First-principles data

Q: What does DFT-r2SCAN give for B20 AlPt (space group P2₁3)?
A: The net magnetization is 0.00 Bohr magnetons per atom.

Q: What does r²SCAN+rVV10 give for orthorhombic MnNi₂Se₃ (space group Pmmn)?
A: The net magnetization is 0.00 Bohr magnetons per atom.